Simulation summary

PBEsol run on orthorhombic CaBi₂ (No. 63) finished: energy of formation = -0.59 eV per atom